Calculated properties

## ZrTi3N4O2 (Amm2, no. 38)
r2SCAN+D3(BJ)-ATM results
remark: doubtful
effective mass of electrons: 0.35 m_0

## YRhTe (F-43m, no. 216)
DFT (PBEsol) results
effective mass of electrons: 0.12 m_0